First-principles data

| Formula | System | Method | Remark | Stable charge with the Fermi level at the VBM of 4H-SiC [e] | Stable charge with the Fermi level at the CBM of 4H-SiC [e] |
|---|---|---|---|---|---|
| interstitial H near the interface of nitrided SiO2 on 4H-SiC(11-20) | 3.8 Å into the amorphous SiO2 from interface 2, bonded to 1 N at charge +1, bonded to 1 Si at charge -1 | r2SCAN | one site in one model; shallow levels aren't counted; its depth differs with its charge | 1 | -1 |